{"formula": "In₅PAs₂Sb₂", "sg": "R3m, No. 160", "case": "(112̄0)-oriented surface, thickness t = 8.9 Å", "xc": "PBE", "surface energy σ [J/m^2]": 0.36}
{"formula": "3R-niobium diselenide", "sg": "R3m, No. 160", "case": "isolated sheet, 1 layer thick", "xc": "rev-vdW-DF2", "formation energy [eV/atom]": -0.76}